Calculations on a freestanding 0.9-nm-thick (010)-oriented thin film of PtSi in Pnma (at 300 K, for charge transport in the [100] direction in a slab of 5 atomic planes) with RPBE on rescaled r2SCAN geometries (remark: not checked against measurements) yield a ballistic conductance per width (Fermi level shifted by -0.2 eV) of 5.88 G₀/nm, a ballistic conductance per width (Fermi level shifted by -0.1 eV) of 5.06 G₀/nm, a ballistic conductance per width (Fermi level shifted by +0.1 eV) of 4.42 G₀/nm and a ballistic conductance per width (Fermi level shifted by +0.2 eV) of 4.60 G₀/nm. Calculations on a freestanding 2.35-nm-thick (0001)-oriented thin film of Ru in P6$_3$/mmc (at 300 K, for charge transport in the [1-100] direction in a slab of 11 atomic planes) with PBEsol + non-self-consistent spin-orbit coupling on rescaled r2SCAN geometries (remark: not checked against measurements) yield a ballistic conductance per width of 44.8 G₀/nm, a ballistic conductance per cross-sectional area of 1.49 ×10¹⁵ S/m², a ratio to the bulk's ballistic conductance per area of 1.06 and a ratio to the bulk's conductivity (at the same constant relaxation time) of 0.928.